Computed values

compound, symmetry, case, method, remark, result
Mg3RhAg, Cmcm, "neutral Rh vacancy, 30-atom cell", DFT-PBEsol, -, density of states within about 0.4 eV of the Fermi level 0.387 states/eV per atom
Zr₃Ti₅PN₇, C2, long dopant–dopant distance, DFT-PBEsol, -, density of states within about 0.4 eV of the Fermi level 0.417 states/eV per atom
intermetallic Sc₄TiAl₃, P4/mmm, "neutral v_Ti defect, 32-site supercell", rev-vdW-DF2, -, density of states within about 0.4 eV of the Fermi level 0.778 states/eV per atom; spin polarisation near the Fermi level 1.57 %; net spin moment of the cell 8.627 μB; largest spin moment on one atom 1.505 μB
intermetallic Sr₄CaAl₉, R3̄m, "neutral Caᵢ defect, 28-site supercell", DFT-r2SCAN, -, density of states within about 0.4 eV of the Fermi level 0.409 states/eV per atom
CuAl2-type iron digermanide, -, "Sc_Ge defect, 1 out of 16", DFT-r2SCAN, -, density of states within about 0.4 eV of the Fermi level 0.424 states/eV per atom; spin polarisation near the Fermi level -9.12 %; net spin moment of the cell 13.45 μB; largest spin moment on one atom 2.184 μB
strontium nickel copper phosphide Sr₂NiCuP₂, P6̄m2, -, DFT-r2SCAN, -, density of states within about 0.4 eV of the Fermi level 0.401 states/eV per atom
indium telluride In₃Te₄, R3̄m, "Ti_In defect (site 2 of 2), 1 out of 12", rVV10, -, density of states within about 0.4 eV of the Fermi level 0.390 states/eV per atom
intermetallic HfRuRhIn, F4̄3m, "neutral Rh_Hf defect, 32-site supercell", DFT-PBEsol, "doubtful: the average over energy may be far from the value at the Fermi level itself, and can even change the other way", density of states within about 0.4 eV of the Fermi level 0.347 states/eV per atom
Ti3Ag2, I4/mmm, "neutral Ti vacancy (next to 8 Ti), 25-atom cell", DFT-PBEsol, -, density of states within about 0.4 eV of the Fermi level 0.971 states/eV per atom
Ta5Nb, R-3m, -, HISS, -, density of states within about 0.4 eV of the Fermi level 0.773 states/eV per atom; shear modulus (Hill average) 69.86 GPa; Young's modulus (Hill average) 188.7 GPa; highest zone-centre vibration of the computed cell 303.1 cm⁻¹; energy of mixing from Nb and Ta in the Fd-3m structure -25.41 meV/atom; Poisson's ratio (Hill average) 0.351
TaMnTe2, -, "neutral Te-on-Mn antisite in a sheet, 32-atom cell", DFT-PBEsol, -, density of states within about 0.4 eV of the Fermi level 0.646 states/eV per atom; spin polarisation near the Fermi level 7.06 %; net spin moment of the cell 3.16 μB; largest spin moment on one atom 0.930 μB
RhNiCu6, P4/mmm, "neutral H interstitial, 32-atom cell", DFT-r2SCAN, -, density of states within about 0.4 eV of the Fermi level 0.691 states/eV per atom
hafnium vanadium antimonide Hf₆VSb₂, P31m, -, optB88-vdW, -, density of states within about 0.4 eV of the Fermi level 0.786 states/eV per atom
palladium silver antimonide Pd₆AgSb, P4/mmm, "neutral v_Ag defect, 32-site supercell", r2SCAN+rVV10, -, density of states within about 0.4 eV of the Fermi level 0.788 states/eV per atom
TiMo3S6Te2, P1, "neutral S vacancy (site 5 of 6), 24-atom cell", DFT-r2SCAN, -, density of states within about 0.4 eV of the Fermi level 0.487 states/eV per atom
Ti₂NbCN₂, I4/mmm, -, rev-vdW-DF2, -, density of states within about 0.4 eV of the Fermi level 0.383 states/eV per atom
AlB2-type ZrB2, P6/mmm, -, AM05, -, density of states within about 0.4 eV of the Fermi level 0.107 states/eV per atom
La2AgGa10, C2/m, -, DFT-PBEsol, doubtful: it relaxed to a cell whose proportions differ from the given one's by over 8%, density of states within about 0.4 eV of the Fermi level 0.302 states/eV per atom
intermetallic Mg₂AuZn₃, Fmmm, "neutral Au_Mg defect (next to 2 Au, 2 Mg and 10 Zn), 36-site supercell", DFT-HSE06, -, density of states within about 0.4 eV of the Fermi level 0.247 states/eV per atom
calcium bismuth oxide Ca₅Bi₃O, Fmmm, "W_Bi defect (9-fold site), 1 out of 12", DFT-PBEsol, -, density of states within about 0.4 eV of the Fermi level 0.418 states/eV per atom
intermetallic CuIn₄, C2/m, "neutral Cᵢ defect, 30-site supercell", r2SCAN+rVV10, -, density of states within about 0.4 eV of the Fermi level 0.358 states/eV per atom
ordered Tl₂S₀.₅Se₀.₅, P1̄, -, optB88-vdW, -, density of states within about 0.4 eV of the Fermi level 0.096 states/eV per atom
lanthanum rhodium silicide LaRhSi₃, I4mm, -, rev-vdW-DF2, -, density of states within about 0.4 eV of the Fermi level 0.336 states/eV per atom
strontium gallium silicide SrGaSi, I4₁md, "Ba_Sr defect, 1 out of 10", r2SCAN+SOC, -, density of states within about 0.4 eV of the Fermi level 0.402 states/eV per atom
Zr₅Ge₃N, P6₃/mcm, "neutral Zr_Ge defect, 36-site supercell", DFT (LDA), -, density of states within about 0.4 eV of the Fermi level 0.511 states/eV per atom
CrSi2-type niobium digermanide, -, "neutral Ge_Nb defect, 27-site supercell", DFT-HSE06, -, density of states within about 0.4 eV of the Fermi level 0.293 states/eV per atom
intermetallic Ca₂AuGa, Fm3̄m, "Si_Ga defect, 1 out of 8", DFT-HSE06, -, density of states within about 0.4 eV of the Fermi level 0.485 states/eV per atom
intermetallic Sr₅Ga₂Bi, Fmmm, "Al_Ga defect, 1 out of 8", DFT-r2SCAN, -, density of states within about 0.4 eV of the Fermi level 0.801 states/eV per atom
protactinium diphosphide (PaP₂), P4/nmm, "Y_Pa defect, 1 out of 8", r2SCAN+SOC, doubtful, density of states within about 0.4 eV of the Fermi level 0.659 states/eV per atom
SnNi₃S₂Se₂, C2, "neutral S_Sn defect, 32-site supercell", r2SCAN+SOC, -, density of states within about 0.4 eV of the Fermi level 0.740 states/eV per atom
TiSiNbGe₃, C2, -, DFT-HSE06, -, density of states within about 0.4 eV of the Fermi level 0.264 states/eV per atom
NbRuNiAl, F-43m, "Au substituting for Ru, 1 in 8", DFT-r2SCAN, -, density of states within about 0.4 eV of the Fermi level 0.839 states/eV per atom